We ran r²SCAN on a single N atom inserted into amorphous W2C (in one cell, at the most stable site, with nearby atoms W 2.02, W 2.05, W 2.07, W 2.13, W 2.55 Å away) (remark: a most stable site has a host atom moved to another place, and a lower one may have been missed; a learned potential made the glass) and found that its vibrational frequency of N in the fixed host (lowest of three modes) is 405 cm⁻¹, its vibrational frequency of N in the fixed host (middle of three modes) is 498 cm⁻¹ and its vibrational frequency of N in the fixed host (highest of three modes) is 621 cm⁻¹. We ran r²SCAN+rVV10 on aniline adsorbed on hydroxylated α-Al2O3(1-102), with 4.1 terminal OH and 4.1 bridging OH per nm² (coverage 0.82 per nm², intact) (remark: not checked against measurements) and found that its adsorption energy (negative if bound) is -2.06 eV. We ran ωB97M-V/C-PCM//B3LYP-D4 on the aqueous cleavage of the Si-O bond of Si(OSiH3)F2-OSiH3 (a cluster model of SiO2) by H3PO4 (no further explicit waters, etchant at 1 mol/L, associative path) (remark: this method missed its lab check) and found that its Gibbs energy barrier at 25 °C (largest rise from the reactants or any minimum reached first) is 63.2 kJ/mol and its log10 of the Eyring rate per bond in s⁻¹ (25 °C, 1 mol/L of etchant) is 1.7. We ran HSE06 on a gold-on-aluminum substitution (Au_{Al}) in Al7BN8 [Cm] (an ordered alloy, on the 4b site with 4 N neighbours at a mean 1.90 Å) and found that its distance from the Au atom to its nearest neighbour, N (charge +2) is 2.07 Å, its displacement of the Au atom from the lattice site (charge +2) is 0.49 Å, its distance from the Au atom to its nearest neighbour, N (charge +1) is 2.05 Å, its displacement of the Au atom from the lattice site (charge +1) is 0.52 Å, its distance from the Au atom to its nearest neighbour, N (charge 0) is 2.05 Å and its displacement of the Au atom from the lattice site (charge 0) is 0.56 Å. We ran r²SCAN+rVV10 on the reaction Si-C + CH3OH → Si-OCH3 + H-C of one molecule with one Si-C bond in amorphous silicon oxycarbide with 9% C and no H (modelled as Si42C10O64) (at one 1.97 Å bond picked for a low product, with the attacked Si bonded to 3 O and 1 C, and the leaving C to 4 Si at angles of 100°, 110° and 111° to the bond) (remark: the glass is a bond-switching model; other bonds change too; the highest of 3 saddles; the H passes by way of another atom; a higher saddle may lie on the way) and found that its zero-point correction to the transition-state energy (relative to the free gas and the empty glass) is 0.00 eV. When a chlorine-on-nitrogen substitution (Cl_{N}) in AlN (aluminum nitride) (net spin 1 μB at charge +1 and 0 μB at charge 0, in a metastable form at charge 0) is calculated with r²SCAN (remark: such values missed their lab check), the emission width at 0 K (hole capture at charge 0) is 0.68 eV. When a single B atom inserted into amorphous Ta4N5 (mean over cells, without zero-point energy) is calculated with PBEsol on rescaled r²SCAN geometries (remark: not checked against measurements; a most stable site has a host atom moved to another place, and a lower one may have been missed; a learned potential made the glass), the solution energy at the most stable site (per atom, from α-rhombohedral B) is -0.80 eV. When the reaction Si-N-H* + WF6 → Si-N-WF5* + HF (next cycle's ligand exchange; following N-H* + SiCl4 → N-SiCl3* + HCl and then N-SiCl3* + NH3 → N-SiCl2(NH2)* + HCl and then N-SiCl2(NH2)* + NH3 → N-SiCl(NH2)2* + HCl and then N-SiCl(NH2)2* + NH3 → N-Si(NH2)3* + HCl; the grafted Si is bonded to one NH of the surface) on β-Si3N4(0001) (NH2: 6.0/nm², NH: 6.0/nm²) (1.50 nm² cell) is calculated with r²SCAN+rVV10 (remark: this method missed its lab check on barriers), the activation barrier (from the adsorbed state) is 1.18 eV, the transition-state energy (relative to the separated reactants) is -0.03 eV, the reverse barrier (from the adsorbed products) is 0.47 eV and the overall barrier (largest rise from any state to a later one, desorption included) is 1.24 eV. When a Ga atom (bonded to 4 O; 3.49 Å from the defect) at an O vacancy (charge 0; the missing O was bonded to 3 Ga; nearest metals Ga at 1.4 Å, Ga at 1.8 Å, Ga at 2.2 Å, Ga at 3.4 Å and Ga at 3.4 Å) in amorphous In-Ga-O with In:Ga = 1:5 is calculated with LAK on r²SCAN geometries (remark: such values missed their lab check; a learned potential made the glass), the quadrupole coupling C_Q of ⁷¹Ga is 19.8 MHz. We ran r²SCAN ΔSCF on r²SCAN+rVV10 geometries on a surface Ti atom (bonded to H and 7 Si, and to C of the adsorbate; level with the adsorbate-free surface's top heavy atom) beside intact adsorbed SiH3(NiPr2) on bare C54-TiSi2(001) (coverage 0.64 per nm²) (remark: its lab check passed, but had no case like this; the thin slab distorts; the surface is metastable, as it has a lower form; a bond of the surface opens) and found that its core-level Ti 2p3/2 binding-energy shift (relative to the substrate's own line) is 0.55 eV, its initial-state part of the Ti 2p3/2 shift (relative to the substrate's own line) is 0.95 eV and its final-state (screening) part of the Ti 2p3/2 shift (relative to the substrate's own line) is -0.40 eV. We ran optB88-vdW//rev-vdW-DF2 on MoBr4* on Mo3Si(110) (Si-terminated) with 7.4 Br per nm² pre-adsorbed (1.35 nm² cell) (remark: the same calculation in rev-vdW-DF2 missed its lab check on clean surfaces) and found that its adsorption energy (negative if bound) is -0.61 eV. We ran HSE06 on a cobalt-on-arsenic substitution (Co_{As}) in monoclinic arsenic triselenide (on the 4e site with 3 Se neighbours at a mean 2.42 Å) (remark: a charge may not be stable; a further charge may be stable; this method missed its lab check) and found that its highest stable charge is 2 e. When CHOH adsorbed on Ir(111) already carrying 3.9 CO adsorbates per square nanometre (1.03 nm² cell) is calculated with RPBE//rev-vdW-DF2 (remark: the same calculation in rev-vdW-DF2 missed its lab check on clean surfaces), the formation energy (against CH4(g), H2O(g) and H2(g)) is 1.93 eV and the change in adsorption energy from the clean surface (positive if weaker) is 0.37 eV. When an O atom (bonded to 4 Zn; 3.95 Å from the defect) at interstitial H (charge +1; as a hydroxyl; nearest metals Zn at 2.4 Å, Zn at 2.4 Å, Zn at 2.4 Å, Ga at 2.6 Å and Zn at 2.8 Å) in amorphous Ga-Zn-O with Ga:Zn = 1:2 is calculated with r²SCAN (remark: not checked against measurements; a learned potential made the glass; includes a lasting rearrangement of the glass; without the cell's charged background, about 0.2 eV higher per unit of positive charge; with the core hole its sign may differ), the initial-state O 1s binding-energy shift (relative to its element's mean in the defect-free film) is -0.06 eV and the initial-state O 1s binding-energy shift (relative to the same atom without the defect) is 0.03 eV. We ran HISS on Cl on O's site in amorphous InGaZnO4 (cooled at 270 K/ps) (at an O site originally bonded to Ga at 1.87 Å, Zn at 2.03 Å, Zn at 2.05 Å, In at 2.26 Å) (remark: a learned potential made the glass; not checked against measurements; one site in one model; one of its charges may have a lower form; includes a lasting rearrangement of the glass) and found that its transition level below conduction band (+1/-1) is -0.07 eV. We ran a mean-field microkinetic model on optB88-vdW//rev-vdW-DF2 (worse than guessing on published processes) on thermal ALD of ZrSi2 on Si-terminated ZrSi2(021) (axes c < a < b) from ZrI4, then SiHCl3, then H2 (doses: 10 Pa for 2 s then 100 Pa for 10 s then 100 Pa for 10 s, with 5 s purges) (remark: this model missed its lab check; some by-products' volatility is assumed; saturation is unsure, as dense layers rebuild the surface; no growth of ZrSi2, with solid ZrCl3 favoured; that may be false, as this functional puts deposition too far uphill) and found that its net Si growth per cycle (100 °C) is 0.00 atoms/nm², its net Zr growth per cycle (100 °C) is 0.00 atoms/nm², its net Si growth per cycle (200 °C) is -0.052 atoms/nm² and its net Zr growth per cycle (200 °C) is 0.00 atoms/nm². When the barrier-top configuration for N diffusion into tetragonal WSi2(112) (Si-terminated) (the most weakly bound atom of an adsorbed layer of 9.7 N atoms/nm² (8 per cell), with the others left on the surface, between its most stable site on the surface and that up to 2.15 Å deep) is calculated with rev-vdW-DF2 (remark: the layer reconstructs the surface, and other reconstructions may be lower; the highest saddle may be that of a move along the surface), the height of N above the clean surface's top atoms is -0.30 Å, the distance from N to the nearest Si is 1.74 Å, the distance from N to the nearest other N of the layer is 2.75 Å and the Bader charge of N is -1.65 e. We ran HISS on Pt on Si's site in 3C-SiC [F-43m] (net spin 2 μB at charge 0 and 3 μB at charge -1) (remark: the spin is unsure; the carrier changes its orbital on the way; such barriers missed their lab check, and real ones can be far lower) and found that its classical capture barrier from the configuration-coordinate curves (electron capture at charge 0) is 0.14 eV, its Marcus capture barrier (electron capture at charge 0) is 0.17 eV and its Marcus capture barrier (hole capture at charge -1) is 2.09 eV. When a wurtzite Al0.67Sc0.33N(0001) thin-film capacitor with its top and bottom Mo(110) electrodes shorted together (8 cation planes thick, ordered alloy with zigzag chains of the rarer cation, bcc Mo strained to fit the film, abrupt single-domain model, with 1/3 H added for each outermost cation at its top interface, polarized toward the top interface, at the interface that the polarization points toward) is calculated with r²SCAN+rVV10 (remark: not checked against measurements), the areal density of contacts from the film's H to the electrode's Mo is 10.9 per nm², the shortest length of contacts from the film's H to the electrode's Mo is 1.87 Å, the mean length of contacts from the film's H to the electrode's Mo is 1.95 Å, the areal density of contacts from the film's Al to the electrode's Mo is 15.7 per nm², the shortest length of contacts from the film's Al to the electrode's Mo is 2.82 Å and the mean length of contacts from the film's Al to the electrode's Mo is 3.00 Å. We ran HSE06-D3(BJ)//r²SCAN+rVV10 on the ligand transfer F* + BBr3 → Br* + BFBr2, which hands Br to a top Al atom (originally bonded to 5 F) on α-AlF3(01-12), 5c site (1.92 nm² cell) (remark: not checked against measurements; the ligand ends on another atom) and found that its reaction energy (from the most strongly bound state found to the separated products) is 1.20 eV. When a Ga atom (bonded to 5 O; 2.71 Å from the defect) at interstitial H (charge +1; as a hydroxyl; nearest metals Ga at 2.7 Å, Ga at 2.7 Å, In at 2.8 Å, In at 2.8 Å and In at 3.0 Å) in amorphous mixed oxide of indium, gallium and zinc in the atomic proportions 4:1:1 is calculated with r²SCAN (remark: such values missed their lab check; a learned potential made the glass; the sign means little, as η is near 1), the quadrupole coupling C_Q of ⁷¹Ga is 12.4 MHz and the field-gradient asymmetry η is 0.92. We ran r²SCAN on HSE06 geometries on a tungsten-on-hafnium substitution (W_{Hf}) in HfO2 (hafnium oxide) [Pca21] (charge +1, spin 1/2, about C1 symmetry, nucleus: O with 1 W at 2.01 Å and 3 Hf at 2.15 to 2.36 Å, 2.01 Å from the atom with the most spin) (remark: the electron may be partly the host's own; in a test radical the isotropic part was over 25% off the all-electron value) and found that its isotropic ¹⁷O hyperfine coupling a is -0.96 MHz and its axial ¹⁷O hyperfine coupling b (A∥ = a + 2b) is -3.91 MHz. We ran optB88-vdW//rev-vdW-DF2 on the reaction Hf(cyclo[CCHCHCHCH])Cp(NH)Cl* → Hf(cyclo[CCHCHCHCH])CpCl* + NH* on Hf/N-terminated HfN(100) (remark: this method puts whole depositions too far uphill) and found that its reaction energy (each species adsorbed separately) is 1.07 eV. We ran r²SCAN+rVV10//rev-vdW-DF2 on the splitting of surface-bound HCHO into surface-bound HCO and H on the molybdenum (110) surface already carrying 2.3 cyclopentadienyl ligands per square nanometer (1.75 nm² cell) (remark: the same calculation in rev-vdW-DF2 missed its lab check on clean surfaces' barriers) and found that its activation barrier from the adsorbed reactant is 0.42 eV and its reverse activation barrier from the separately adsorbed products is 0.91 eV.